Calculated properties

SevenNet-0 (machine-learned potential) run on WHfN2 (space group P-6m2) (remark: without LO-TO splitting) finished: top zone-centre optical mode = 711 cm^-1
PBE run on NiRbCl3 (space group P63/mmc), +2% uniaxial deformation along [0001], cell otherwise fixed finished: total magnetic moment per atom = 0.40 Bohr magnetons per atom
PBE0@PBE run on BiSbSeTe2 (space group R3m), biaxially strained by +2.4% in the (0001) plane (remark: doubtful: the step to a band edge, which was taken from another method's bands, may not hold here) finished: calculated direct gap E_g,dir = 0.288 eV
LDA run on SnGe6Pb (space group P3m1) finished: calculated E_gap = 0.00 eV
rev-vdW-DF2 run on SnF2 (space group P41212), +2% biaxial (110) strain at constant perpendicular cell length (remark: doubtful: it includes the strain energy of another functional's geometry) finished: E_strained − E_unstrained = 7.880 meV per atom
LDA run on alpha-SnO (space group P4/nmm) finished: electronic DOS in a window of about ±0.2 eV centered on the Fermi energy = 0.071 states/eV per atom, Hill shear modulus = 31.86 GPa, Hill Young's modulus E_H = 77.76 GPa, c11 = 107.5 GPa, c12 = 88.91 GPa, c13 = 13.73 GPa
PBEsol run on Zr2HfCN2 (space group P3m1), ε_[0001] = +1.2%, uniaxial finished: V/N = 12.0 Å³/atom
PBEsol run on MgCd2S3 (space group P3m1), biaxially strained by +3.6% in the (0001) plane finished: cell parameter a = 4.234 angstrom, unit cell dimension c = 9.663 angstrom, mass per unit volume = 3.823 g/cm^3, average distance from each atom to its closest neighbor = 2.507 angstrom, minimum distance from Cd to its nearest neighbors = 2.538 angstrom, maximum first-shell Cd–neighbour separation r_max = 2.559 angstrom
PW91 run on ordered Mo0.5W0.5O3 (space group P4/mmm) (remark: doubtful: the gap is so narrow that the bands may be inverted) finished: hole conductivity effective mass (directional harmonic mean) = 1.923 mₑ
MACE-MPA-0 (machine-learned potential) run on CoNiSn2 (space group Pmm2) (remark: doubtful: it relaxed to a cell whose proportions differ from the given one's by over 8%; without LO-TO splitting) finished: top zone-centre optical mode = 215 cm^-1
PBEsol run on NiPt5Ge2Si2 (space group Cm), biaxially strained by -3% in the (001) plane finished: calculated E_gap = 0.00 eV
SevenNet-l3i5 (machine-learned potential) run on In2PN (space group P-4m2) finished: V/N = 20.4 Å³/atom
PBEsol run on SnSi3C2Ge2 (space group Amm2), 3 GPa finished: maximum first-shell Si–neighbour separation r_max = 2.016 angstrom, volume change = -2.686 %
PBE+U run on Ti4FeMnO8 (space group F-43m) finished: electronic DOS in a window of about ±0.4 eV centered on the Fermi energy = 0.618 states/eV per atom, electron spin polarization in an energy window around E_F = -35.67 %, maximum spin magnetic moment on a single atom = 4.413 Bohr magnetons
PBE+D3(BJ) run on MoWV2S8 (space group P-6m2), +2% uniaxial deformation along [1-100], cell otherwise fixed finished: calculated E_gap = 0.00 eV
r2SCAN run on Sc2Sb2SeS3Te2, sheet (remark: doubtful) finished: VBM depth below vacuum = 6.30 eV
Stillinger-Weber (force field) run on WSeTe, sheet (remark: without LO-TO splitting) finished: top zone-centre optical mode = 339 cm^-1
PET-OMat-S (machine-learned potential) run on Ta2ScYO8 (space group P2), biaxially strained by +1.5% in the (010) plane finished: E_strained − E_unstrained = 5.253 meV per atom, half-trace of the in-plane stress tensor (compression negative) = 4.435 GPa
rVV10 run on SiSCl2 (space group C2/m), same cell size and shape as SiSBr2 (remark: doubtful) finished: electronic DOS in a window of about ±0.2 eV centered on the Fermi energy = 0.316 states/eV per atom
PBE run on Co6Mn3Nb2Ta (space group P63mc) finished: V/N = 12.5 Å³/atom
PBEsol run on TiSi2O6 (space group C222), biaxially strained by -0.75% in the (100) plane finished: V/N = 15.8 Å³/atom
PBE run on Ga5AlN4P2 (space group Cm) finished: cell parameter a = 12.73 angstrom, cell length b = 3.423 angstrom, unit cell dimension c = 8.171 angstrom, mass per unit volume = 4.790 g/cm^3, average distance from each atom to its closest neighbor = 2.032 angstrom, lattice parameter β (conventional cell) = 106.0 °
r2SCAN run on hexagonal ReB2 finished: ΔH_f = -0.44 eV atom⁻¹
PBEsol run on Mn2Zr (space group Fd-3m) finished: total magnetic moment per atom = 0.47 Bohr magnetons per atom